Computed values

Q: What does PBEsol give for Cu (Fm-3m) (+3% uniaxial strain along [001], other dimensions held)?
A: The calculated band gap is 0.00 eV.
Measurements on unstrained Cu (Fm-3m) find a band gap of 0 eV (a metal, no gap).